EAM (force field) predicts that the Co-Cu compound CoCu6 [Fmmm] (remark: doubtful: it relaxed to a cell whose proportions differ from the given one's by over 8%) has a lowest ω_opt(Γ) (< 0 if imaginary) of -77.18 cm^-1.